r²SCAN gives La₃Mn₄Si₄Y (P4mm, no. 99) a mass density of 5.42 g/cm3.
r2SCAN+rVV10 predicts that Br₂Pt₂Se (C2/c, no. 15) has a mass density of 8.68 g/cm3, a ΔE vs. competing phases of 25 meV/atom and an E_coh of 3.89 eV per atom.
r2SCAN+rVV10 predicts that LuAuTe2 (P-421m) has a mass density of 9.52 g/cm3, a ΔE vs. competing phases of 62 meV/atom and an E_coh of 4.24 eV per atom.
r2SCAN+rVV10 predicts that O₃Te (R-3c, no. 167) has a mass density of 6.42 g/cm3, a ΔE vs. competing phases of -74 meV/atom and an E_coh of 3.78 eV per atom. Measurements on it find a density of 5.07 g/cm³.
r²SCAN gives Ba2Cu2CoO2S2 (I4/mmm) a mass density of 5.95 g/cm3, a ΔE vs. competing phases of 90 meV/atom and an E_coh of 4.67 eV per atom.
PBE predicts that Sr2GaSbO6 (P21/c) has a mass density of 6.06 g/cm3 and an E_coh of 4.91 eV per atom. When Sr2GaSbO6 (tetragonal, I4/m) is measured, the density is 6.22 g/cm³.
r²SCAN gives Ti2MnCu (Fm-3m) a mass density of 6.57 g/cm3, an E_coh of 4.19 eV per atom and a total density of states (TDOS) at EF of 0.88 per eV per atom.
r²SCAN gives AlInTe₃ (Cm, no. 8) a mass density of 4.37 g/cm3 and an E_coh of 3.04 eV per atom.